Computed values

Q: What does r2SCAN+U give for Mn₂VO₅ (C2/c, monoclinic)?
A: The energy of formation is -2.20 eV/atom.

Q: What does r2SCAN give for Sr₂CaGeO (P4/mmm, tetragonal)?
A: The energy of formation is -1.61 eV/atom.